First-principles data

1. AuSb [Fm-3m, cubic], (1 1 0) surface, 4.0 Å film: r²SCAN mean nearest-neighbor separation 2.666 Å, film thickness measured between the outermost atomic centers 1.783 Å, shortest interatomic contact 2.666 Å
2. Rh2In2Sn [P4/mbm, tetragonal], (1 0 0) surface, 10.6 Å film: r²SCAN mean nearest-neighbor separation 2.643 Å, film thickness measured between the outermost atomic centers 9.072 Å, shortest interatomic contact 2.571 Å
3. Hf4VN4 [I4/m, tetragonal], (1 1 0) surface, 4.9 Å film: r²SCAN mean nearest-neighbor separation 2.050 Å, film thickness measured between the outermost atomic centers 3.659 Å, shortest interatomic contact 2.037 Å
4. Nb5Pd4Au [P4/mmm, tetragonal], (1 1 0) surface, 3.9 Å film: r²SCAN mean nearest-neighbor separation 2.672 Å, film thickness measured between the outermost atomic centers 1.991 Å, shortest interatomic contact 2.643 Å
5. ordered Hf0.5Zr0.5N [Pmmn, orthorhombic], (0 1 0) surface, 9.0 Å film: r²SCAN mean nearest-neighbor separation 2.210 Å, film thickness measured between the outermost atomic centers 7.106 Å, shortest interatomic contact 2.144 Å
6. Sr2GaSbP [P2_1/m, monoclinic], (1 0 0) surface, 20.9 Å film: r²SCAN (remark: doubtful: the cells may differ in a second way, such as a distortion that only some of them made, so their differences needn't come from the stated change) mean nearest-neighbor separation 2.666 Å, film thickness measured between the outermost atomic centers 19.06 Å, shortest interatomic contact 2.260 Å
7. Nb5Ru6Pd [Immm, orthorhombic], (0 0 1) surface, 19.1 Å film: r²SCAN mean nearest-neighbor separation 2.623 Å, film thickness measured between the outermost atomic centers 17.58 Å, shortest interatomic contact 2.476 Å
8. Rh3Co4 [R3m, rhombohedral], (11-20) surface, 5.2 Å film: PBEsol mean nearest-neighbor separation 2.400 Å, film thickness measured between the outermost atomic centers 3.869 Å, shortest interatomic contact 2.300 Å